monoclinic Zn2Y3InGe2N8 (C2) / hybrid DFT (HSE06) (remark: doubtful: it includes the strain energy of another functional's geometry) / energy of mixing from ZnY2GeN4 and ZnIn2GeN4 in the I-42m structure: -5.374 meV/atom